Calculated properties

formula  space group  system  functional  remark  result
BAlSb2  R3m, #160  under biaxial strain of +1% in the (0001) plane, other dimensions fixed  DFT (PBE)  doubtful: the average over energy may be far from the value at the Fermi level itself, and can even change the other way  electronic density of states near the Fermi level (within about 0.2 eV) 0.040 states/eV per atom
Pb6S5Se  P-3m1, #164  under biaxial strain of +4.5% in the (0001) plane, other dimensions fixed  DFT (PBE)  -  ⟨d_NN⟩ 3.106 angstrom; shortest Se–X distance (X in the first shell) 3.174 angstrom; longest center-to-vertex distance in the Se coordination polyhedron 3.174 angstrom